Crystal  Space group  Theory  Result  expt.
IrTiSr3O7  I4mm  r2SCAN  ⟨q_Bader⟩(Sr) 1.61 e; ⟨q_Bader⟩(Ti) 2.32 e; ⟨q_Bader⟩(Ir) 1.81 e; ⟨q_Bader⟩(O) -1.28 e  -
CuBF5  C2/c  HSE06  calculated energy gap 5.14 eV  -
C30H16Cl2CuN4O4  P-1  r2SCAN+rVV10  avg. Bader vol. (N) 11.8 Å^3; avg. Bader vol. (H) 6.2 Å^3; avg. Bader vol. (Cu) 11.0 Å^3; avg. Bader vol. (C) 9.4 Å^3; avg. Bader vol. (O) 17.8 Å^3; avg. Bader vol. (Cl) 31.9 Å^3  -
Rh3LaSb  Imma  r2SCAN  nearest-neighbour Rh–Sb distance 2.63 angstrom; nearest-neighbour La–Rh distance 2.77 angstrom  -
Pd2LaSr  P21/m  r2SCAN  imaginary part of the interband dielectric function at 0.5 eV 36; imaginary part of the interband dielectric function at 0.75 eV 18; imaginary part of the interband dielectric function at 1 eV 18; imaginary part of the interband dielectric function at 1.25 eV 17; imaginary part of the interband dielectric function at 1.5 eV 18; imaginary part of the interband dielectric function at 2 eV 13  -
Fe2Mn13  P-1  r2SCAN  PDOS(EF) of manganese 3d orbitals per eV per atom of Mn 0.42; PDOS(EF) of iron 3d orbitals per eV per atom of Fe 0.29  -
PdLa3Si3  C2/m  r2SCAN  net magnetization 0.00 μ_B/atom  -
Sc2Se3  C2/c  r2SCAN  E_hull 35 meV/atom; atomization energy per atom 5.06 eV per atom; ρ 4.49 g/cm^3  Sc2Se3 (Fddd): cohesive energy 4.91 eV per atom (heats of formation); Sc2Se3 (Sc2S3 type, orthorhombic, Fddd): density 4.55 g/cm³ (298 K)